Q: What does hybrid DFT (HSE06) give for (V_O + F) near the interface of amorphous SiO2 with overlying monoclinic HfO2(001) (depth in a-SiO2 = 6.2 Å, relative to interface 1) (remark: one site in one model; not checked against measurements)?
A: The binding energy (positive if bound) relative to interstitial F 4.7 Å into the amorphous SiO2 (Fermi level at the CBM of monoclinic HfO2) is -0.28 eV.